Computed values

According to PBEsol, the band of the O-H stretch of weakly hydrogen-bonded OH bonded to Si (one mode per cell) at the reacting site after the step O-H* + SiHCl3 → O-SiHCl2* + HCl on amorphous SiO2 slab bearing 4.1 OH per square nanometer of surface (cell area 1.5 nm²) (remark: not checked against measurements; one small patch, and a learned potential made the glass; the product may have lower forms; rough, from few k-points) has an infrared intensity (per cell, summed over both in-plane directions) of 1000 km/mol.

According to r2SCAN, a Zn atom (bonded to 4 O; to 5 O without the defect; 2.50 Å from the defect) at an O vacancy holding one H (charge +1; as H on metal; the missing O was bonded to 1 In, 1 Ga and 2 Zn; nearest metals Ga at 1.9 Å, Zn at 2.1 Å, Zn at 2.5 Å, In at 2.6 Å and Ga at 3.5 Å) in amorphous InGaZnO4 generated with a cooling rate of 3 K/ps (remark: not checked against measurements; a learned potential made the glass; without the cell's charged background, about 0.2 eV higher per unit of positive charge; with the core hole its sign may differ) has an initial-state Zn 1s binding-energy shift (relative to its element's mean in the defect-free film) of 0.12 eV and an initial-state Zn 1s binding-energy shift (relative to the same atom without the defect) of 0.28 eV.

According to HSE06, a substitutional N impurity at the O site in polar orthorhombic HfO2 in Pca21 (defect charge +2, S = 1/2, O position (3 × Hf, d_avg = 2.10 Å), ~C1 point symmetry) (remark: the electron may be partly the host's own) has a net spin on all the Hf atoms of 0.01 electrons, a net spin on all the N atoms of 0.76 electrons and a net spin on all the O atoms of 0.23 electrons.